Computed values

pristine Ta(110), ordered monolayer of the sulfonic acid C6H6O3S (R-SO3H → RSO3* + ½ H2, R = phenyl), 2-molecule cell, 3.72 molecules/nm² by optB88-vdW on rev-vdW-DF2 geometries (remark: not checked against measurements; noisy by about 0.05 eV) -> bare-surface work function Φ_0 5.00 eV
protolytic elimination of HCl from MoO(OH)2Cl2 + H2O to form MoO(OH)3Cl in the gas phase by CCSD(T)//ωB97X-D3(BJ) (remark: the same calculation in ωB97M-V missed its lab check on transition metals' reaction enthalpies) -> ΔH_rxn at 298 K 21.6 kJ/mol
Sc at the Σ17(410)[001] STGB in fcc Cu, most stable solute configuration, Γ = 1/0.79 atoms/nm² by DFT-r2SCAN -> minimum Sc-Cu distance from the solute 2.71 angstrom, Bader charge on the Sc solute atom 1.63 e, Voronoi atomic volume of segregated Sc 15.7 Å3
polar orthorhombic (Pca21) Hf0.5Zr0.5O2 with Y on 3.12% of the cation sites and F on 1.56% of the anion sites, no applied stress, random alloy modelled by one Zr16Hf15YO63F SQS, single-domain, axis convention: 1 the longest axis, 3 parallel to P on the fluorite-referenced branch by DFT (LDA) (remark: not checked against measurements) -> e33 -1.58 C/m², e31 -1.19 C/m², e32 -1.50 C/m², e15 -0.17 C/m², e24 0.73 C/m²
N adatom on Nb(100) by transition-state theory on r2SCAN+rVV10 (remark: this method missed its lab check on barriers; the program warned about an electronic state) -> surface-diffusion hop rate per path, lowest-barrier direction, 25 °C 2.4e-16 s⁻¹, surface-diffusion hop rate per path, lowest-barrier direction, 100 °C 1.4e-10 s⁻¹, surface-diffusion hop rate per path, lowest-barrier direction, 250 °C 0.00052 s⁻¹, surface-diffusion hop rate per path, lowest-barrier direction, 400 °C 2.3 s⁻¹
shorted metal-ferroelectric-metal structure of Pca2_1 Hf0.5Zr0.5O2(001) with Ta(110) as top and bottom electrodes, 8 cation planes thick, ordered alloy, bcc Ta strained to fit the film, abrupt single-domain model, polarization counted from cubic fluorite, polarized from bottom to top, with one O moved from the film's outermost layer into the electrode at the bottom interface, one per 79 Å², neutral cell, planes counted from the interface that the polarization points away from by r2SCAN+rVV10 (remark: not checked against measurements) -> Fermi-level-referenced band shift from the defect at cation plane 7 -0.03 eV, Fermi-level-referenced band shift from the defect at cation plane 8 0.01 eV
Ag substituting for Cu at the coincidence interface of Al-terminated θ-CuAl2(001) with two sheets of graphene, one solute atom per 1.08 nm², matched at 3:20 surface cells, rotated by 15°, graphene strained by 3.5% and -0.4% by RPBE+D4 (remark: not checked against measurements; an idealized interface, with no sites tried inside the graphene; its dispersion energy is unsure; its electronic state is unsure) -> E_seg at the most stable segregation site, relative to a substitutional site in bulk CuAl2 (negative if bound) -0.49 eV
a-In–Ga–Zn–O with cation ratio In:Ga:Zn = 2:1:1, Ga atom (bonded to 4 O; to 5 O without the defect; 2.50 Å from the defect) at an O vacancy (charge +2; the missing O was bonded to 2 In and 1 Ga; nearest metals In at 2.0 Å, In at 2.3 Å, Ga at 2.5 Å, In at 3.1 Å and In at 3.4 Å) by DFT-r2SCAN (remark: such values missed their lab check; a learned potential made the glass; includes a lasting rearrangement of the glass) -> gallium-71 quadrupolar coupling C_Q -16.0 MHz, η (EFG) 0.81
diamond cubic silicon, cobalt–tin complex (Co_i–Sn_Si), charge +1, spin 1, about C2v symmetry, nucleus: Si with 4 Si at 2.35 to 2.36 Å, 4.53 Å from the atom with the most spin, mean of 4 alike by DFT-HSE06 (remark: the isotropic part lacks core polarization) -> Si-29 contact hyperfine constant -4.19 MHz, b(²⁹Si) (A∥ = a + 2b) -0.56 MHz
Zn/W co-substituted Pca2₁ Hf0.5Zr0.5O2 (Zn on 6.25% of cation sites, W on 6.25% of cation sites), σ = 0, Hf14Zr14Zn2W2O64 SQS (one configuration), homogeneous P reversal through P4_2/nmc by r2SCAN+rVV10 -> V/N_cation at the transition state 33.53 Å3, theoretical band gap E_g (at the transition state) 3.10 eV
wurtzite zinc oxide, tin–silver complex (SnZn–AgZn), charge +2, spin 1/2, about C1 symmetry, nucleus: Zn with 4 O at 1.96 to 1.98 Å, 3.47 Å from the atom with the most spin by DFT-HSE06 (remark: the sign means little, as η is near 1) -> eQV_zz/h (⁶⁷Zn) 2.06 MHz, quadrupole asymmetry parameter 0.91
W (tungsten) [Im-3m], step along the [0-11] direction, of the type produced by an offcut toward (100), on the (211)-oriented surface, mean for W atoms coordinated by 12 atoms within 3.28 Å, non-reconstructed (12 5 5) vicinal with single-height steps separating terraces of width 15.5 Å by DFT-PBEsol -> displacement u_⊥ from the bulk lattice site (normal to the vicinal plane, positive outwards) 0.02 angstrom, mean bond-length relaxation (d − d_bulk)/d_bulk -0.8 %, centroid of the occupied d-projected DOS with respect to E_F -2.70 eV
amorphous Si28B24N54C8H10 cell representing SiBCN with 8 at.% H, reaction B-N + CH3OH → B-OCH3 + H-N of one molecule with one B-N bond, a single bond of length 1.45 Å selected for low TS energy, target B bound to 3 N, departing N bound to 1 H plus 2 B at 104° and 118° from the bond by r2SCAN on r2SCAN+rVV10 geometries (remark: not checked against measurements; the glass is a bond-switching model; this glass's gap and easiest reactions may be those of defects) -> energy of the pre-reaction complex relative to the gas-phase molecule and the bare glass -0.30 eV
alpha-Al2O3 [R-3c], C on Al's site next to Zn on Al's site, charge +3, spin 3/2, about C3 symmetry, nucleus: Al with 6 O at 1.84 to 2.00 Å, 1.86 Å from the atom with the most spin, mean of 3 alike by DFT-HSE06 (remark: a state with opposed spins is lower; the ground state is unsure; the isotropic part lacks core polarization) -> a_iso(²⁷Al) -6.59 MHz, b(²⁷Al) = (A_∥ − A_iso)/2 0.43 MHz
amorphous indium zinc oxide with an atomic In:Zn ratio of 1:2, In atom (bonded to 5 O at 2.07 to 2.31 Å), quenched sample no. 6, free of defects by HSE06 on r2SCAN geometries (remark: such values missed their lab check, which had only other elements; a learned potential made the glass; the sign means little, as η is near 1) -> ¹¹⁵In C_Q -200 MHz
oxidation of the Ge–Si bond in GeH2(OH)-SiH3 (a cluster model of SiGe) by aqueous H2O2 in the presence of NH3, nonconcerted oxidation, 3 additional explicit H₂O, 1 M preformed etchant complex by ωB97M-V/C-PCM//B3LYP-D4 (remark: this method missed its lab check; ωB97M-V's barriers for Ge and SiGe are far above those from measured etch rates) -> ΔG‡ at 25 °C (maximum rise in G from the reactants or any prior minimum) 64.5 kJ/mol, common logarithm of the transition-state theory (TST) rate per bond per second with 1 molar pre-associated etchant at 25 °C 1.5
first intermediate in the aqueous cleavage of the Ge-Ge bond of Ge(GeH3)(OH)2-GeH3 (a cluster model of germanium) by HF2⁻, 4 further explicit waters, etchant at 1 mol/L, associative path; at this point: adduct by ωB97M-V/SMD//B3LYP-D4 -> Wiberg bond index (WBI) for the Ge-Ge bond to the departing group 0.94, q_IAO(central Ge) 0.93 e, IAO atomic charge on the departing Ge atom 0.26 e, Ge–F Wiberg index for the newly created bond 0.30
2×1-reconstructed Si(001) with all other surface sites terminated by H, reaction SnH3* + H* → SnH2* + H2(g) (elimination from an adsorbed fragment; the group's H leaves with the other site's H) at the two atoms of one dimer (Ge-SnH3 and Ge-H), 2.36 nm² supercell by RPBE//r2SCAN+rVV10 (remark: not checked against measurements; the path ends above the lowest product, and the step's own rise may be far lower; the path's product lies well above the lowest) -> effective activation barrier E_eff (maximum height of any state above any preceding state, desorption included) 1.44 eV
HfS2 (P-3m1) with 2.08% of the Hf sites occupied by V (3.1×10²⁰ cm⁻³), layered bulk, periodic dopants (q = 0), undoped r2SCAN+rVV10 cell, w/o SOC by TASK on r2SCAN+rVV10 geometries (remark: not checked against measurements; other states lie between the host-like edges) -> theoretical ΔE_g on doping (host-like band edges) 0.012 eV
MnP-type NiSi with Ti substituted on Si sites at the (101) twin boundary, most stable solute configuration, Γ = 1/1.01 atoms/nm² by DFT-r2SCAN -> minimum Ti-Ni distance from the solute 2.41 angstrom, minimum Ti-Si distance from the solute 2.77 angstrom, Bader charge on the Ti solute atom 1.47 e, Voronoi atomic volume of segregated Ti 14.7 Å3
amorphous gallium zinc oxide with an atomic Ga:Zn ratio of 1:5, O atom (neighbours Zn at 1.91 Å (which has 4 O), Zn at 1.92 Å (4 O), Zn at 1.99 Å (5 O), Zn at 2.05 Å (4 O)), pristine structure from quench run 6, 1 eV line broadening, absolute energy scale set by the measured peak of ZnO by LAK with a full core hole on r2SCAN geometries (remark: not checked against measurements; a learned potential made the glass) -> oxygen K-edge photoabsorption cross section at peak 1 of 5 0.90 Mb, O K-edge absorption cross section at the 2nd of 5 peaks 0.65 Mb, O K-edge absorption cross section at the 3rd of 5 peaks 0.63 Mb, oxygen K-edge X-ray absorption cross section at peak 4 of 5 0.45 Mb, oxygen K-edge X-ray absorption cross section at peak 5 of 5 0.49 Mb
F replacing O at the 180° (100) DW in tetragonal-phase BaTiO3, a, b lattice-matched to SrTiO3, defect charge +1 e, position (0.5, 0.5, 0) in fractions of the non-polar parent unit cell, 1 defect/65 Å² of domain wall by r2SCAN+rVV10 (remark: not checked against measurements; the defect partly reverses its neighbours; uncorrected for its images' field, which can attract the wall) -> defect binding energy at the domain wall, where positive values favor binding 0.031 eV, absolute domain-to-domain energy difference of the defect 0.000 eV
a 5-layer stack of InSe in AbbA CaaC AbbA BccB CaaC stacking, sites lettered from the bottom, anions in capitals by rev-vdW-DF2 (remark: not checked against measurements; sensitive to the choice of valence shells) -> distance between neighboring atomic planes at the interface of layers 1 and 2 from the bottom 3.012 angstrom, distance between neighboring atomic planes at the interface of layers 2 and 3 from the bottom 3.006 angstrom, distance between neighboring atomic planes at the interface of layers 3 and 4 from the bottom 3.005 angstrom, distance between neighboring atomic planes at the interface of layers 4 and 5 from the bottom 3.010 angstrom
ferrite (iron), substitutional platinum atom (PtFe) by DFT-PBEsol (remark: the same calculation in RPBE missed its lab check) -> isotropic elastic dipole (positive for lattice expansion) 10.6 eV
Ta2C (tantalum hemicarbide) [P-3m1], vacancy-assisted palladium migration, substitutional on the Ta site, paired with a Ta vacancy, chemical potentials limited by the elemental phases or spontaneous vacancy formation, competing compounds neglected by optB86b-vdW on r2SCAN geometries (remark: the same calculation in r2SCAN missed its lab check; diffusion in real samples may be far faster) -> Q with thermal equilibrium vacancies (Ta-rich limit) 7.71 eV, Q with thermal equilibrium vacancies (C-rich limit) 6.72 eV
α-cristobalite SiO2(101) with 4.9 single silanols per nm², gain peak (mostly the O-H stretch of OH bonded to Zr) in the infrared difference spectrum (after less before, reacting groups only, field normal to the surface, 20 cm-1 line width) of the step Zr-O-H* + HfCl4 → Zr-O-HfCl3* + HCl (earlier: ZrCl4 binds at O-H and loses Cl as HCl, then H2O replaces the grafted group's Cl with OH, releasing HCl (three times)), 1.6 nm² cell by r2SCAN+rVV10 (remark: not checked against measurements; the product may have lower forms) -> increase in infrared intensity per cell (equivalent single line of the same height) 33 km/mol
otherwise H-covered Ge(001) with a (2×1) reconstruction, reaction Si2Cl6(g) → Si2Cl5* + Cl* (dissociative adsorption) at the two atoms of one dimer (bare Ge and bare Ge), 2.56 nm² surface cell by transition-state theory on r2SCAN+rVV10 (remark: this method missed its lab check on barriers; a barrierless path may exist) -> log10 r (r in s⁻¹ per free site), from the gas phase at 1 Torr and 300 °C 0.3, log10 r (r in s⁻¹ per free site), from the gas phase at 1 Torr and 400 °C 0.3, log10 r (r in s⁻¹ per free site), from the gas phase at 1 Torr and 500 °C 0.3, log10 k_ads→TS (k in s⁻¹) at 300 °C 8.3, log10 k_ads→TS (k in s⁻¹) at 400 °C 8.8, log10 k_ads→TS (k in s⁻¹) at 500 °C 9.2
solid In(C9H15O2)3 (C9H15O2 has SMILES CCCCC(C(C)=O)=C(C)[O-]), molecular crystal, space group P-1, Z = 2 in the primitive cell, hypothetical structure based on the Co analogue by rev-vdW-DF2 -> mean bond length ⟨d(In–O)⟩ 2.149 angstrom, shortest intermolecular H···H distance 2.13 angstrom, nearest O–H distance between neighboring molecules 2.44 angstrom, nearest C–H distance between neighboring molecules 2.83 angstrom, nearest In–C distance between neighboring molecules 4.38 angstrom
unmodified anatase TiO2(001), etch step CCl4(g) → CCl3 (near the surface, with no covalent bond to it) + Cl (on 1 Ti), with the surface's Ti-O and Ti-O parted, where the CCl3 is held as a cation (CCl4 breaking its C-Cl bond), 1.28 nm² surface cell by RPBE//r2SCAN+rVV10 (remark: not checked against measurements; the saddle may be that of another motion; the surface is metastable, as it has a lower form) -> ΔE‡ relative to the adsorbed state 0.58 eV, relative energy of the transition state, with the separated reactants as zero 0.82 eV, activation energy of the reverse reaction 0.27 eV, maximum energy climb along the reaction path, from any state to a later one 0.82 eV
HfO2 [Pca21], Si on Hf's site next to Ta on Hf's site, in its lowest form at each charge by DFT-HSE06 (remark: not checked against measurements) -> relaxation volume of the defect with charge +1, electron chemical potential at the VBM -2.5 Å3, relaxation volume in charge state +1 with the Fermi level at the conduction band minimum -1.1 Å3, change in formation energy per unit tensile biaxial strain in the (001) plane for charge state +1 with the Fermi level at the valence band maximum -51 meV/%, first derivative of the defect formation energy with respect to tensile strain, [100] uniaxial stress, q = +1, Fermi level pinned at the top of the valence band -97 meV/%
Rh (rhodium) [Fm-3m], pair of substitutional titanium atoms on the Rh sublattice, supercell of 108 sites, pair distance 2.89 Å, ideal sites 2.69 Å apart, 4 shared host neighbours by PBEsol on rescaled r2SCAN geometries (remark: the same calculation in r2SCAN missed its lab check on indium's pairs in Cu and Ag; the interaction reaches far, so further shells and periodic images may matter) -> binding energy (positive for attraction) -0.372 eV
wet-etch step in which aqueous OH⁻ breaks the Ge-O bond of the SiGe oxide model Ge(OH)3-OSiH3, 1 M etchant, 2 more waters treated explicitly, associative channel by ωB97M-V/SMD//B3LYP-D4 (remark: this method missed its lab check) -> relative Gibbs energy of the pre-reactive complex (25 °C, separated reactants as zero) -20.8 kJ/mol, ΔG_TS1 referenced to the separate reactants (Ge–O bond making and H transfer, T = 25 °C) 12.5 kJ/mol, relative Gibbs energy of the intermediate adduct (25 °C, separated reactants taken as zero) -39.0 kJ/mol, G(TS2) − G(separated reactants) for the Ge–O bond-breaking step at 25 °C -12.3 kJ/mol, relative Gibbs energy of the post-reaction complex (25 °C, separated reactants as zero) -28.0 kJ/mol